When the (101) surface plane of Pb₂SrO₃ (Pnma) is calculated with r²SCAN, the surface energy σ is 0.38 J m-2. We ran r²SCAN on the (001) surface plane of Fe₂SmSiC (Cmcm) and found that its surface energy σ is 2.27 J m-2. When the (310) surface of MgZr2Ga2 (P4/mbm) is calculated with r²SCAN, the surface energy σ is 1.67 J m-2. When the (010) surface plane of Ag₂P₃ (C2/m) is calculated with r²SCAN (remark: may be polar), the surface energy σ is 0.87 J m-2. We ran r²SCAN on the (101) surface plane of HgTlSe (C2/m) and found that its surface energy σ is 0.18 J m-2. When the (101̄4) surface plane of Mo₂Mg₄O₉ (P3̄c1) is calculated with r²SCAN, the surface energy σ is 1.06 J m-2. We ran r²SCAN on the (110) surface plane of Ir₆Sr₄O₁₉ (I23) and found that its surface energy σ is 1.20 J m-2. We ran r2SCAN+rVV10 on the (101̄1) surface plane of TlNa (P6₃/mmc) and found that its surface energy σ is 0.41 J m-2. We ran r²SCAN on the (100) surface plane of AuIrBa₃ (P2₁/m) (remark: perhaps lowered by a distortion) and found that its surface energy σ is 0.29 J m-2. When the (111) surface plane of Sn₁₆ZnCd₇Be₈P₃₂ (P4̄) is calculated with r²SCAN (remark: may be polar), the surface energy σ is 0.87 J m-2. When the (010) surface plane of PtGe₂ (Pnnm) is calculated with RPBE, the surface energy σ is 0.84 J m-2. We ran r2SCAN+rVV10 on the (100) surface of Na2MgBr2Cl2 (Cmmm) and found that its surface energy σ is 0.34 J m-2.